Simulation summary

[HSE] W3MoS6Se2 [Cm], sheet, 1 layer (remark: doubtful): electron affinity (EA) = 3.86 eV
[HSE06@PBE] (010)-oriented SiO2 surface [Cc], 13.2 Å film: electron affinity (EA) = 4.41 eV [experiment: SiO2 (phase not stated): electron affinity = 0.9 eV]
[GGA-PBE] Hf3S4Se2 [Cm], sheet, 2 layers: direction-averaged hole mass mh (harmonic mean) = 0.207 m0
[HSE06@PBE] ordered MoS0.5Se1.5 [P3m1]: computed largest energy gap near the Fermi level = 1.240 eV, computed energy separation between the highest filled and lowest empty states = 1.240 eV
[r²SCAN] cristobalite-like BPO4, neutral missing O atom, 30-atom cell: computed largest energy gap near the Fermi level = 7.150 eV, computed energy separation between the highest filled and lowest empty states = 7.150 eV
[GGA-PBE] indium gallium aluminum nitride (In2Ga3AlN6) [P3m1], O on the N site (site 2 of 6), 1 in 18 (remark: doubtful): substitutional energy = -1.82 eV
[LDA] CuTe2Cl [P21/c], sheet, 3 layers: ionization potential (IP) = 5.31 eV
[GGA-PBE] SrRh2Ge2 [I4/mmm]: length of lattice vector a = 4.234 angstrom, lattice constant c = 10.90 angstrom, crystal density = 7.456 g/cc, average nearest-neighbour interatomic distance = 2.644 angstrom, smallest interatomic separation = 2.474 angstrom [experiment: a = 4.193, c = 10.724 Å (ThCr2Si2 type, X-ray powder diffraction)]
[GGA-PBEsol] SiC [Amm2], neutral missing Si atom (next to 3 C), under +3% of biaxial strain in the (001) plane (on the ordered crystal's own axes), 32-atom cell, Si-rich: formation energy E_f = 4.51 eV
[GGA-PBE] ZrN [P63/mmc], (10-10) surface, 8.3 Å film: surface energy per unit area = 2.02 J m-2
[r²SCAN] (11-20)-oriented ordered Mg0.5Zn0.5Se surface [R3m], 16.6 Å film: ionization potential (IP) = 6.17 eV
[GGA-PBE] (001)-oriented B1 GdN surface, 10.0 Å film: WF = 2.64 eV